r²SCAN predicts that TiRu3O8 (Immm, No. 71) has an average DOS within approximately ±0.4 eV of the Fermi level of 0.613 states/eV per atom. SCAN predicts that Ti2NbCN2 (Immm) has an average DOS within approximately ±0.4 eV of the Fermi level of 0.349 states/eV per atom. r²SCAN+SOC predicts that B11 ZrAg has an average DOS within approximately ±0.4 eV of the Fermi level of 0.524 states/eV per atom. r²SCAN predicts that a neutral vacancy on the nitrogen sublattice (next to 4 Nb and 2 Ti) in Ti2NbN3 (I4/mmm, No. 139) (30-atom simulation cell) has an average DOS within approximately ±0.4 eV of the Fermi level of 0.417 states/eV per atom. PBE predicts that TiTaAl6 (P4/mmm, No. 123) (biaxially strained by +1% in the (001) plane) has an average DOS within approximately ±0.4 eV of the Fermi level of 0.325 states/eV per atom. LDA predicts that cobalt on the copper site in CuCrSe2 (R3m, No. 160) (doped with 14.3% cobalt) has an average DOS within approximately ±0.4 eV of the Fermi level of 0.399 states/eV per atom, a degree of spin polarisation around E_F of 13.22 %, a net magnetic moment of the simulation cell (spin only) of 22.93 μB and a largest single-site spin moment (m_max) of 3.015 μB. PBEsol predicts that HfCoNiSi2 (C2/m) has an average DOS within approximately ±0.4 eV of the Fermi level of 0.622 states/eV per atom. r²SCAN predicts that Ti2NbMoN4 (P-3m1, No. 164) has an average DOS within approximately ±0.4 eV of the Fermi level of 0.572 states/eV per atom.